Calculated properties

* magnesium monoxide (MgO) in Fm-3m, hydrogen interstitial, charge 0, spin 1/2, about Td symmetry, nucleus: Mg with 1 H at 1.87 Å and 6 O at 2.08 to 2.19 Å, 1.87 Å from the atom with the most spin, mean of 4 alike: HSE06 (remark: this charge is never the stable one; the isotropic part lacks core polarization) ²⁵Mg isotropic hyperfine coupling constant 1.98 MHz, b(²⁵Mg) = (A∥ − a)/2 -0.73 MHz